formula & functional & remark & 298 K activation enthalpy for the singlet channel measured from the separated-reactant asymptote [kJ mol⁻¹] \\
\hline
gas-phase reaction BCl₃ + CH₃C(O)OH → BCl₂OC(CH₃)(O) + HCl & PW6B95-D3(BJ)//ωB97X-D3(BJ) & the same calculation in ωB97M-V missed its lab check on activation energies & -15.3 \\